First-principles data

According to r2SCAN, Sc2Hf5N8 (space group Immm) has a shear modulus of 181 GPa and a Young's modulus of 435 GPa.
According to PBEsol, PaMnC2 (space group P4/nmm) has a shear modulus of 125.3 GPa and a Young's modulus of 322 GPa.